Simulation summary

Task: estimate the HSE06 result for B4NP3 [P3m1].
Answer: calculated Eg (direct) 1.432 eV and harmonic average of the effective mass of holes over crystal directions 0.346 m_e

Task: estimate the HSE06 result for BaLa2SnO6 [#146].
Answer: calculated Eg (direct) 5.052 eV

Task: estimate the HSE06 result for Ga5P3Sb2 [#160].
Answer: calculated Eg (direct) 0.398 eV

Task: estimate the LDA result for PtCl3I [#12] (+2.4% biaxial strain in the (001) plane, other dimensions held).
Answer: calculated Eg (direct) 0.345 eV